formula; space group; functional; result
K2NaInSb2; Cmce; an independent-particle absorption spectrum (r²SCAN+rVV10, shifted to HSE06's gap); "calculated height of the onset of absorption above the band gap 0.12 eV; birefringence at 589 nm 0.491; refractive index at 589 nm 3.85"
BiScO4; P2_12_12; an independent-particle absorption spectrum (r²SCAN, shifted to HSE06's gap); calculated height of the onset of absorption above the band gap 0.36 eV